Simulation summary

crystal & symmetry & case & theory & remark & result \\
\hline
Al2O3 on Si(001) & - & O atom (bonded to 3 Al at 1.77 to 1.97 Å; 2.3 Å from the defect's centre; 5.2 Å into the amorphous Al2O3 from the interface) at an O vacancy (charge +2; 6.7 Å into the amorphous Al2O3 from the interface) in a stack & HSE06 ΔSCF & atoms' shifts narrowly missed their lab check; one small model of the interface; includes a wider rearrangement of the stack; atoms move off their sites & core-level O 1s binding-energy shift (relative to the mean line inside the amorphous Al2O3 without the defect) 0.15 eV \\
Nb_Zn-doped MgZnO$_2$ (Pmc21) at 12.5% site fraction, 2.6×10²¹ Nb/cm³ & - & ordered alloy, neutral dopant supercell, cell not relaxed after doping (undoped r2SCAN lattice), m site, no spin-orbit & r²SCAN & not checked against measurements; the host is distorted throughout the cell; another form is close in energy, and other methods may prefer it; the conduction band edge is ill-defined & shift on doping of the lowest level into which the conduction band edge splits (minority spin) -0.776 eV; spectral weight of the lowest level into which the conduction band edge splits (minority spin) 55 %; shift on doping of the second-lowest level into which the conduction band edge splits (minority spin) 1.358 eV; spectral weight of the second-lowest level into which the conduction band edge splits (minority spin) 31 % \\
tantalum-doped R3m InGaZnO$_4$ with a dopant concentration of 1.4×10²¹ cm⁻³ (11.1% of the gallium sites) & - & Ga and Zn ordered into separate layers, periodic C$_{1h}$ impurity centers in the neutral charge state, lattice vectors from r2SCAN before doping, SOC off & LAK on r2SCAN geometries & the same calculation in HSE06 missed its lab check; another form is close in energy, and other methods may prefer it & calculated change in the band gap (undoped host with as many electrons in jellium) 0.033 eV; rise of the absorption edge (undoped host with as many electrons in jellium) 1.894 eV; optical effective mass (undoped host with as many electrons in jellium) 0.623 m_e; unscreened plasma energy (undoped host with as many electrons in jellium) 2.46 eV \\
β-phase Si$_3$N$_4$ (0001) surface functionalized with NH$_2$ at 6.0 groups/nm² and NH at 6.0 groups/nm² & - & etch step (*N)2Si(OH)2 + H2O(g) + H2O(g) → (*N)Si(OH)3 + *NH + H2O(g) (H2O breaking the Si-N back bond, with a second H2O as the proton's relay; once the site has reacted with 1 H2O; the site also has a dative bond to *NH2), simulation cell of 1.50 nm² & r2SCAN+rVV10 & not checked against measurements; includes the relief of any strain from the step before; other bonds change too & reaction energy (from the separated reactants to the separated products) -1.17 eV; reaction energy (from the separated reactants to the adsorbed products, before desorption) -1.96 eV \\
reaction Mo(PF$_3$)$_6$* → Mo(PF$_3$)$_5$* + PF$_3$* on Si-terminated tetragonal MoSi$_2$(112) precovered with 2.4 Cl per nm² & - & in-plane cell area 1.65 nm² & RPBE//rev-vdW-DF2 & - & energy of the transition state relative to the gas-phase reactant 2.11 eV; energy of the transition state less that on the clean surface, both relative to the gas 0.14 eV \\
wurtzite GaN & P63mc & Li on Ga's site next to interstitial H, charge -1, atom: N with 1 H at 1.01 Å and 3 Ga at 1.95 Å, 1.0 Å from the defect & r2SCAN ΔSCF & such values missed their lab check & core-level N 1s binding-energy shift (relative to the perfect crystal) 0.52 eV; initial-state part of the N 1s shift (relative to the perfect crystal) 0.05 eV; final-state (screening) part of the N 1s shift (relative to the perfect crystal) 0.47 eV \\
4H-SiC & No. 186 & complex of interstitial C and vanadium on the Si site, 4H polytype, charge 0, Cs symmetry, local vibrational mode: the 2nd highest of 3, an asymmetric Si-C-V stretch & r²SCAN & may lie within the host's longitudinal optical band & isotope shift of the harmonic wavenumber (¹³C in place of ¹²C at the defect's C) -20.4 cm-1 \\
m-Hf$_{0.5}$Zr$_{0.5}$O$_2$ (110) slab in vacuum (P21/c, 8 cation layers) & - & layered Hf/Zr ordering, 3 adsorbed HF per face, 38 Å² surface cell & r2SCAN+rVV10 & not checked against measurements; sensitive to the arrangement of H & mean bond length of OH bound to 3 cations (at the face with the higher vacuum level) 2.28 Å; mean Bader charge of OH bound to 3 cations (at the face with the higher vacuum level) -0.68 e; mean bond length of H2O bound to 1 cation (at the face with the higher vacuum level) 2.22 Å; mean Bader charge of H2O bound to 1 cation (at the face with the higher vacuum level) 0.05 e \\